We ran revPBE on Sb<sub>2</sub>MnFeO<sub>6</sub> in R3, #146 (remark: not the ground state) and found that its DOS within ~0.2 eV of E<sub>F</sub> is 0.416 states/eV per atom, its spin polarisation near the Fermi level is -37.16 % and its max. atomic spin moment m<sub>s</sub> is 3.656 Bohr magnetons.
We ran DFT (PBEsol) on Ta2W2CN in P2/m (+1.5% uniaxial strain along [100]) and found that its DOS within ~0.2 eV of E<sub>F</sub> is 0.450 states/eV per atom, its E(ε) − E(0) is 2.452 meV atom⁻¹ and its uniaxial tensile stress (negative in compression) is 4.164 GPa.
When TiNbN<sub>2</sub> in P4/mmm, #123 (-0.75% biaxial strain in the (001) plane) is calculated with DFT (PBE), the DOS within ~0.2 eV of E<sub>F</sub> is 0.471 states/eV per atom, the avg. Fermi velocity v<sub>F</sub> is 7.684 10⁵ m/s, the E(ε) − E(0) is 2.755 meV atom⁻¹ and the average in-plane stress (σ<sub>xx</sub> + σ<sub>yy</sub>)/2 (tensile > 0) is -5.106 GPa.
When B11 TiCu (-0.75% uniaxial strain along [110]) is calculated with DFT (PBEsol), the DOS within ~0.2 eV of E<sub>F</sub> is 0.598 states/eV per atom, the avg. Fermi velocity v<sub>F</sub> is 3.962 10⁵ m/s and the E(ε) − E(0) is 0.597 meV atom⁻¹.
We ran RPBE on MnNiP in P-62m and found that its DOS within ~0.2 eV of E<sub>F</sub> is 0.671 states/eV per atom, its spin polarisation near the Fermi level is -43.52 % and its max. atomic spin moment m<sub>s</sub> is 2.459 Bohr magnetons.
We ran DFT-LDA on Fe2CoNi in P4/mmm and found that its DOS within ~0.2 eV of E<sub>F</sub> is 1.156 states/eV per atom, its avg. Fermi velocity v<sub>F</sub> is 2.399 10⁵ m/s, its spin polarisation near the Fermi level is -74.10 % and its max. atomic spin moment m<sub>s</sub> is 2.586 Bohr magnetons.
We ran DFT-LDA on Ag4Cu3Al in Pmm2 and found that its DOS within ~0.2 eV of E<sub>F</sub> is 0.285 states/eV per atom.
We ran DFT (PBEsol) on Pd<sub>2</sub>CuSn in P2<sub>1</sub>/m, #11 and found that its DOS within ~0.2 eV of E<sub>F</sub> is 0.352 states/eV per atom.